Simulation summary

The recoil ejection of H from the surface of amorphous SiO2 with 4.1 Si-CH3 per nm² (kick along the outward normal to the H atom, which has 1 H-C bond to the surface and is outermost, 1.45 nm² cell at 0 K) was studied in r²SCAN molecular dynamics (remark: not checked against measurements; a learned potential made the glass; from the kinematics of one elastic head-on hit from behind, so not a sputtering threshold), where its minimum He ion energy needed to transfer the threshold recoil energy equals 7.71 eV, its minimum Ne ion energy needed to transfer the threshold recoil energy equals 27.3 eV, its minimum Ar ion energy needed to transfer the threshold recoil energy equals 51.6 eV, its minimum Kr ion energy needed to transfer the threshold recoil energy equals 105 eV, its minimum Xe ion energy needed to transfer the threshold recoil energy equals 164 eV and its incident e⁻ energy at the onset of ejection by direct momentum transfer equals 2.27 keV.
Within r²SCAN molecular dynamics, the recoil ejection of Mo from the surface of molybdenum (110) (clean starting surface, added hydrogen coverage 3.6 nm⁻²) (kick along the outward normal to the Mo atom, which has 10 Mo-Mo and 1 Mo-H bonds to the surface and lies 1.07 Å below the highest atom, 0.84 nm² cell at 0 K) (remark: this method missed its lab check on differences between elements' cohesive energies; it passes close to another atom; from the kinematics of one elastic head-on hit from behind, so not a sputtering threshold) is found to have a minimum He ion energy needed to transfer the threshold recoil energy of 51.1 eV, a minimum Ne ion energy needed to transfer the threshold recoil energy of 13.7 eV, a minimum Ar ion energy needed to transfer the threshold recoil energy of 9.47 eV, a minimum Kr ion energy needed to transfer the threshold recoil energy of 7.89 eV, a minimum Xe ion energy needed to transfer the threshold recoil energy of 8.05 eV and an incident e⁻ energy at the onset of ejection by direct momentum transfer of 271 keV.
Within r²SCAN molecular dynamics, the recoil ejection of Cl from the surface of surface formed when 13.5 Cl atoms per nm² are added to clean Si(100) with p(2×2) dimer buckling (kick along the outward normal to the Cl atom, which has 1 Cl-Si bond to the surface and is outermost, 1.18 nm² cell at 0 K) (remark: this method missed its lab check on differences between elements' cohesive energies; from the kinematics of one elastic head-on hit from behind, so not a sputtering threshold) is found to have a minimum He ion energy needed to transfer the threshold recoil energy of 15.4 eV, a minimum Ne ion energy needed to transfer the threshold recoil energy of 6.05 eV, a minimum Ar ion energy needed to transfer the threshold recoil energy of 5.62 eV, a minimum Kr ion energy needed to transfer the threshold recoil energy of 6.70 eV, a minimum Xe ion energy needed to transfer the threshold recoil energy of 8.36 eV and an incident e⁻ energy at the onset of ejection by direct momentum transfer of 83.6 keV.
Within r²SCAN molecular dynamics, the recoil ejection of S from the surface of MoS$_{2}$ (monolayer) (kick along the outward normal to the S atom, which has 3 S-Mo bonds to the surface and is outermost, 1.40 nm² cell at 0 K) (remark: not checked against measurements; from the kinematics of one elastic head-on hit from behind, so not a sputtering threshold) is found to have a minimum He ion energy needed to transfer the threshold recoil energy of 16.1 eV, a minimum Ne ion energy needed to transfer the threshold recoil energy of 6.70 eV, a minimum Ar ion energy needed to transfer the threshold recoil energy of 6.43 eV, a minimum Kr ion energy needed to transfer the threshold recoil energy of 7.93 eV, a minimum Xe ion energy needed to transfer the threshold recoil energy of 10.1 eV and an incident e⁻ energy at the onset of ejection by direct momentum transfer of 85.6 keV.
Within r²SCAN molecular dynamics, the recoil ejection of N from the surface of rearranged form of bare β-Si3N4(0001) (kick 50° from the outward normal at a random open azimuth to the N atom, which has 2 N-Si bonds to the surface and is outermost, 1.50 nm² cell at 0 K) (remark: not checked against measurements; from the kinematics of one elastic head-on hit from behind, so not a sputtering threshold) is found to have a minimum He ion energy needed to transfer the threshold recoil energy of 15.0 eV, a minimum Ne ion energy needed to transfer the threshold recoil energy of 10.7 eV, a minimum Ar ion energy needed to transfer the threshold recoil energy of 13.5 eV, a minimum Kr ion energy needed to transfer the threshold recoil energy of 21.2 eV, a minimum Xe ion energy needed to transfer the threshold recoil energy of 29.8 eV and an incident e⁻ energy at the onset of ejection by direct momentum transfer of 62.5 keV.
Within r²SCAN molecular dynamics, the recoil ejection of N from the surface of bare TiN(100) (kick along the outward normal to the N atom, which has 5 N-Ti bonds to the surface and is outermost, 0.71 nm² cell at 0 K) (remark: not checked against measurements; from the kinematics of one elastic head-on hit from behind, so not a sputtering threshold) is found to have a minimum He ion energy needed to transfer the threshold recoil energy of 13.6 eV, a minimum Ne ion energy needed to transfer the threshold recoil energy of 9.70 eV, a minimum Ar ion energy needed to transfer the threshold recoil energy of 12.2 eV, a minimum Kr ion energy needed to transfer the threshold recoil energy of 19.1 eV, a minimum Xe ion energy needed to transfer the threshold recoil energy of 26.9 eV and an incident e⁻ energy at the onset of ejection by direct momentum transfer of 56.8 keV.
Within r²SCAN molecular dynamics, the recoil ejection of F from the surface of fluorinated α-Al2O3(1-102), with 8.2 terminal F and 8.2 bridging F per nm² (kick along the outward normal to the F atom, which has 1 F-Al bond to the surface and lies 0.01 Å below the highest atom, 1.22 nm² cell at 0 K) (remark: not checked against measurements; from the kinematics of one elastic head-on hit from behind, so not a sputtering threshold) is found to have a minimum He ion energy needed to transfer the threshold recoil energy of 14.4 eV, a minimum Ne ion energy needed to transfer the threshold recoil energy of 8.32 eV, a minimum Ar ion energy needed to transfer the threshold recoil energy of 9.51 eV, a minimum Kr ion energy needed to transfer the threshold recoil energy of 13.8 eV, a minimum Xe ion energy needed to transfer the threshold recoil energy of 18.8 eV and an incident e⁻ energy at the onset of ejection by direct momentum transfer of 67.5 keV.